C16H26N2S2 (#2) by r2SCAN meta-GGA → band gap E_g neglecting spin-orbit coupling (r2SCAN) 3.31 eV
YAgAu2 (Fm-3m) by r2SCAN meta-GGA → Y 4d PDOS at E_F (states/eV/Y atom) 0.87, Ag 4d PDOS at E_F (states/eV/Ag atom) 0.032, Au 5d PDOS at E_F (states/eV/Au atom) 0.049
Pd8Ga (#139) by r2SCAN meta-GGA → interband ε_2 at 0.5 eV 103, interband ε_2 at 0.75 eV 51, interband ε_2 at 1 eV 35, interband ε_2 at 1.25 eV 28, interband ε_2 at 1.5 eV 23, interband ε_2 at 2 eV 18
Y3PbC (Pm-3m) by r2SCAN meta-GGA → unscreened Drude plasma energy 3.20 eV, lowest volume plasmon energy E_p 10.15 eV, interband absorption edge 0.49 eV, percentage of solar radiation absorbed by an opaque slab 55 %, daylight transmittance of a 10 nm film 30 %, avg. Im ε_inter for λ from 800 to 2500 nm 12
Nb14RhSn (#65) by r2SCAN meta-GGA → lightness in the CIE L*a*b* color space 82, CIE 1976 a* coordinate 1, b* value 6, chroma (C*_ab) 6
Sc6NiGe2 (P-62m) by r2SCAN meta-GGA → bare plasma frequency ω_pl 2.35 eV, root mean square (RMS) electron velocity on the Fermi surface 2.51 ×10⁵ m/s, electrical resistivity times electron MFP 26.1 ×10⁻¹⁶ Ω m², smallest principal plasma frequency 1.33 eV, largest principal plasma frequency 3.60 eV, ρλ product along the best axis 12.5 ×10⁻¹⁶ Ω m²
MnRuRhGe (#216) by r2SCAN meta-GGA → elastic constant C11 339 GPa, elastic constant C12 161 GPa, elastic constant C44 115 GPa
Sc2WC2 (#15) by r2SCAN meta-GGA → DOS at the Fermi level (SOC included) 0.40 per eV per atom, cohesion energy calculated with SO coupling 6.73 eV/atom
GdAuZn2 (Cmcm) by r2SCAN meta-GGA → first-neighbor distance r(Zn–Zn) 2.55 Å, nearest-neighbour Au–Zn distance 2.71 Å, nearest-neighbour Gd–Au distance 2.97 Å
LaRhPdSn2 (#11) by r2SCAN meta-GGA → elastic constant C44 13.2 GPa, elastic constant C55 24.5 GPa, elastic constant C66 10.0 GPa, elastic constant C15 9.1 GPa, elastic constant C25 -6.7 GPa, elastic constant C35 -4.4 GPa
ordered Na0.5Li0.5GaSe2 (#82) by r²SCAN+rVV10 → hull distance 25 meV per atom, cohesive energy of the solid 3.45 eV/atom, theoretical density 4.07 g cm⁻³
ZrCu4Al8 (#139) by r2SCAN meta-GGA → density of electronic states at ε_F 0.27 per eV per atom
C8H9NS (P21/c) by r²SCAN+rVV10 shifted to the HSE06 gap → b-axis refractive index at 589 nm 1.81, n(589 nm) at 19° from c 1.88, n(589 nm) at 24° from the a axis 1.97
Rb3UI2Br6 (#12) by r²SCAN+U shifted to the HSE06 gap → long-wavelength refractive index 1.95, optical permittivity ε_opt 3.82, refractive index at 589 nm 1.21, birefringence Δn at long wavelengths 0.237, double refraction for 589 nm light 0.958, photon energy hν at the 1 per micron onset of direct absorption 1.55 eV
LaCuAuSi2 (#119) by r2SCAN meta-GGA → average Bader volume per La atom 20.8 Å^3, average Bader volume per Cu atom 14.2 Å^3, average Bader volume per Au atom 22.4 Å^3, average Bader volume per Si atom 17.1 Å^3
antifluorite Li2Te by r2SCAN meta-GGA → average QTAIM charge of Li 0.88 e, average QTAIM charge of Te -1.76 e
Na2Tl3I3Br2 (#139) by r²SCAN+rVV10 shifted to the HSE06 gap → photon energy hν at the 1 per micron onset of direct absorption 3.04 eV, calculated energy difference ΔE (absorption onset minus band gap) 0.12 eV, photon energy hν at the 10 per micron onset of direct absorption 3.82 eV, coefficient of direct absorption for 589 nm light 0.00 per μm, ideal solar cell efficiency η (thickness L = 0.5 μm, direct absorption) 3.8 %
Ca2LaNbO6 (#7) by r2SCAN meta-GGA → shear elastic modulus 65.6 GPa, modulus of elasticity in tension 170 GPa, Poisson's ratio σ 0.30, theoretical density 4.97 g cm⁻³, bulk modulus (K) 138 GPa, universal anisotropy index (5G_V/G_R + K_V/K_R − 6) 0.20
Ni6AlB3 (#36) by r2SCAN meta-GGA → interband ε_2 at 3 eV 11, interband ε_2 at 5 eV 9.5
Sc3AlC4 (#71) by r2SCAN meta-GGA → bulk modulus 172 GPa
Y2Fe17C3 (#166) by r2SCAN meta-GGA → average Bader volume per Y atom 14.1 Å^3, average Bader volume per Fe atom 12.6 Å^3, average Bader volume per C atom 10.8 Å^3
Co2MnV3(PO4)6 (#1) by r²SCAN+U → enthalpy of formation -2.4 eV/atom
Ca2PuO4 (#55) by r2SCAN meta-GGA → volume 14 Å³ per atom
Zr5Sb3 (#193) by r2SCAN meta-GGA → bare plasma frequency ω_pl 2.47 eV, root mean square (RMS) electron velocity on the Fermi surface 2.78 ×10⁵ m/s, electrical resistivity times electron MFP 25.5 ×10⁻¹⁶ Ω m², smallest principal plasma frequency 2.00 eV, largest principal plasma frequency 3.21 eV, ρλ product along the best axis 17.2 ×10⁻¹⁶ Ω m²